DFT results

cubic Cu2O (111) covered by hexagonal Pt2Si3 (0001)
functional: r2SCAN+rVV10 with HSE06 band edges
remark: this method failed a lab check: a barrier's change between two metals on one substrate
electron barrier: 1.07 eV
hole barrier: 0.886 eV

trigonal PtSe2 (0001) grown on cubic Cu (111)
functional: r2SCAN+rVV10
work of separation: 1.34 J/m²
shortest distance across: 2.34 Å
contact potential: 0.0526 eV